First-principles data

We ran r²SCAN+rVV10 on rev-vdW-DF2 geometries on an ordered monolayer of the alcohol C4H10O (R-OH → RO* + H*, R = butyl, H* on a surface anion) on bare tetragonal SrTiO3(001), SrO-ended (remark: this kind of calculation missed its lab check) and found that its surface density that minimises the energy per molecule, of the two values 3.3 and 4.95 is 3.30 molecules/nm².